Calculated properties

Formula, System, Theory, Remark, "ETS(covered) − ETS(clean), both relative to the gas phase [eV]"
elementary step AlH(CH₃)₂* → AlH(CH₃)* + CH₃* over the Al termination of Al₃Ti(110) in the presence of preadsorbed chlorine (10.0 atoms/nm²), 1.4 nm² surface supercell, rev-vdW-DF2, "this method missed its lab check on clean surfaces' barriers; the layer has a lower arrangement that the search missed; the surface itself rearranges; may include a further rebuilding of the surface; only an estimate, as no saddle converged; it binds differently on the clean surface; the clean surface's value is doubtful", 1.19